Computed values

With RPBE//rev-vdW-DF2, we obtain for CHCCHCO(ads) on Ru(10-11) (remark: the same calculation in rev-vdW-DF2 missed its lab check) an adsorption energy (negative values indicate binding) of -3.59 eV and a formation energy referenced to gas-phase CH4, H2O and H2 of 5.22 eV. Calculations on atomic I adsorbed on Si-terminated CoSi2(111) precovered with 6.3 I per nm² (1.12 nm² cell) with optB88-vdW//rev-vdW-DF2 (remark: the same calculation in rev-vdW-DF2 missed its lab check on clean surfaces) yield an adsorption energy (negative values indicate binding) of -1.77 eV and an adsorption energy relative to that on the clean surface (positive = destabilized) of 0.69 eV. Calculations on atomic Br on Br-precovered Mo(110) (5.3 Br/nm²) (1.12 nm² cell) with rev-vdW-DF2 (remark: this method missed its lab check on clean surfaces; the layer rearranges into a higher form than its reference, and a lower one may exist) yield an adsorption energy (negative values indicate binding) of -3.45 eV and an adsorption energy relative to that on the clean surface (positive = destabilized) of 0.60 eV. Calculations on Ta(NMe2)5 adsorbed on hydroxylated α-Al2O3(0001), with 15.3 bridging OH per nm² (coverage 0.73 per nm², intact) with RPBE-D3//r²SCAN+rVV10 (remark: not checked against measurements) yield an E_ads (negative for stable adsorption) of -0.95 eV. Calculations on HBr on clean Rh(111) (coverage 1.01 per nm², intact) with r²SCAN+rVV10 (remark: this method missed its lab check; at best metastable, as a reacted form is lower in r2SCAN+rVV10) yield an E_ads (negative for stable adsorption) of -0.57 eV. Calculations on HBr on Si(110) whose top Si atoms each carry one H (coverage 0.80 per nm², intact) with RPBE-D3//r²SCAN+rVV10 (remark: not checked against measurements) yield an E_ads (negative for stable adsorption) of -0.16 eV. With RPBE-D3//r²SCAN+rVV10, we obtain for Se(SiMe3)2 adsorbed on α-cristobalite SiO2(101) with 4.9 single silanols per nm² (coverage 0.61 per nm², intact) (remark: the same calculation in r2SCAN+rVV10 missed its lab check) an E_ads (negative for stable adsorption) of -0.81 eV. Calculations on a SiH3Cl surface species on NiSi(010) with Ni and Si in the outermost layer (axis lengths b < a < c) with r²SCAN+rVV10//rev-vdW-DF2 (remark: the same calculation in rev-vdW-DF2 missed its lab check; some starts fell apart, so it may be short-lived) yield an adsorption energy (negative values indicate binding) of -1.14 eV and a formation energy referenced to gas-phase SiH4, HCl and H2 of -1.93 eV. With ωB97M-V//r²SCAN+rVV10, we obtain for atomic O adsorbed on bare tetragonal SrTiO3(001), TiO2-ended (coverage 0.83 per nm²) (remark: not checked against measurements; the real surface's reconstruction is left out) an E_ads (negative for stable adsorption) of -2.50 eV and an energy of adsorption from half an isolated O2 molecule of 0.18 eV. With ωB97M-V//r²SCAN+rVV10, we obtain for Hf(NEt2)4 adsorbed on 4H-SiC(0001), with one OH on each top Si atom (coverage 0.56 per nm², intact) (remark: not checked against measurements; an idealized termination) an E_ads (negative for stable adsorption) of -1.04 eV. With r²SCAN+rVV10, we obtain for Ti(OMe)4 adsorbed on bare anatase TiO2(101) (coverage 0.86 per nm², intact) (remark: not checked against measurements; counts from the monomer, though the vapour can be largely dimers) an E_ads (negative for stable adsorption) of -2.68 eV. With RPA@PBEsol//r²SCAN+rVV10, we obtain for H2S on clean diamond(100) with an (2×1) reconstruction of unbuckled dimers (coverage 0.99 per nm², intact) (remark: this method missed its lab check; at best metastable, as a reacted form is lower in r2SCAN+rVV10) an E_ads (negative for stable adsorption) of -0.14 eV. With r²SCAN+rVV10//rev-vdW-DF2, we obtain for the CH2CHCHCH2CHCHCHCH ring adsorbed on Cu(111) (remark: the same calculation in rev-vdW-DF2 missed its lab check) an adsorption energy (negative values indicate binding) of -1.36 eV and a formation energy (reference species: CH4(g), H2(g)) of 9.27 eV. With rev-vdW-DF2, we obtain for CH3Cl(ads) on W(110) (remark: this method missed its lab check) an adsorption energy (negative values indicate binding) of -0.66 eV and a formation energy referenced to gas-phase CH4, HCl and H2 of 0.19 eV. Calculations on Si2Cl6 adsorbate on a fluorinated wurtzite-type ZnO(10-10) slab, 11.9 F atoms/nm² (coverage 0.75 per nm², intact) with rev-vdW-DF2//r²SCAN+rVV10 (remark: not checked against measurements; the surface is metastable, as it has a lower form; at best metastable, as a reacted form is lower in r2SCAN+rVV10) yield an E_ads (negative for stable adsorption) of -0.52 eV. Calculations on hexafluorobutadiene adsorbed on bare InP(110) (coverage 0.68 per nm², intact) with HSE06-D3//r²SCAN+rVV10 (remark: the same calculation in r2SCAN+rVV10 missed its lab check) yield an E_ads (negative for stable adsorption) of -1.15 eV. With HSE06-D3//r²SCAN+rVV10, we obtain for SiMe3(NMe2) adsorbed on hydroxylated bixbyite Y2O3(111), with 3.1 bridging OH per nm² (coverage 0.52 per nm², intact) (remark: not checked against measurements) an E_ads (negative for stable adsorption) of -1.10 eV. Calculations on atomic I adsorbed on Al-terminated θ-CuAl2(001) precovered with 10.9 F per nm² (1.46 nm² cell) with RPBE//rev-vdW-DF2 (remark: the same calculation in rev-vdW-DF2 missed its lab check on clean surfaces; the surface itself rearranges; the layer has a lower arrangement that the search missed; the search may have missed a lower arrangement of the layer; may include a further rebuilding of the surface) yield an adsorption energy (negative values indicate binding) of -2.56 eV and an adsorption energy relative to that on the clean surface (positive = destabilized) of -0.18 eV. With r²SCAN+rVV10//rev-vdW-DF2, we obtain for atomic I adsorbed on Si-terminated ZrSi2(021) (axes c < a < b) (remark: the same calculation in rev-vdW-DF2 missed its lab check) an adsorption energy (negative values indicate binding) of -3.10 eV and a formation energy (reference species: HI(g), H2(g)) of -2.01 eV. Calculations on Hf(OiPr)4 adsorbed on bare β-Mo2N(001) (coverage 0.69 per nm², intact) with rev-vdW-DF2 (remark: the same calculation in r2SCAN+rVV10 missed its lab check; counts from the monomer, though the vapour can be largely dimers; the surface is metastable, as it has a lower form) yield an E_ads (negative for stable adsorption) of -4.09 eV. Calculations on RuCp2 adsorbed on Si0.5Ge0.5(100), with OH on each dimer's Si and H on its Ge, on alternate sides of the row (coverage 0.82 per nm², intact) with rev-vdW-DF2//r²SCAN+rVV10 (remark: not checked against measurements; one random arrangement of the alloy) yield an E_ads (negative for stable adsorption) of -0.72 eV. With RPBE-D3//r²SCAN+rVV10, we obtain for pyridine adsorbed on AlN(0001), with NH2 on three in four of the top Al atoms and NH3 on the rest (coverage 1.00 per nm², intact) (remark: not checked against measurements; the slab has an unscreened polarization field) an E_ads (negative for stable adsorption) of -0.53 eV. Calculations on W(CO)6(ads) on bare cubic-phase TaN(100), distorted (coverage 0.65 per nm², intact) with r²SCAN+rVV10 (remark: this method missed its lab check; a lower magnetic state wasn't used; the thin slab distorts; the surface is metastable, as it has a lower form) yield an E_ads (negative for stable adsorption) of -3.47 eV. Calculations on an acetic acid molecule adsorbed on the bare (100) surface of TiN (coverage 0.86 per nm², intact) with r²SCAN+rVV10 (remark: this method missed its lab check) yield an E_ads (negative for stable adsorption) of -1.21 eV.